First-principles data

Pb3SnTe4 [P4/mmm], neutral Te vacancy, Te-rich by r2SCAN+rVV10 → formation energy 2.20 eV
Al₂S₄Zn [Fd3̄m], neutral Zn-site vacancy (VZn), Zn-rich by r²SCAN → formation energy 4.53 eV
Ca₄MgN [Cmcm], neutral N-site vacancy (VN), N-rich by r2SCAN+rVV10 → formation energy 2.63 eV
wurtz-stannite Cu₂MgS₄Si, neutral Cu-site vacancy (VCu), Cu-rich by r²SCAN → formation energy 0.64 eV
ordered Cd₀.₅Zn₀.₅S [P4̄m2], neutral Zn-site vacancy (VZn), Zn-rich by r2SCAN+rVV10 → formation energy 4.60 eV
HfNi2Rh [P4/mmm], neutral Hf vacancy, Hf-rich by GGA-PBEsol → formation energy 5.56 eV
Cd₂CuGaTe₄ [I4̄2m], neutral Cu-site vacancy (VCu), Cu-rich by r²SCAN → formation energy 0.42 eV
LiN₃Ta₂ [P6₃/mcm], neutral N-site vacancy (VN), N-rich by r²SCAN → formation energy 2.98 eV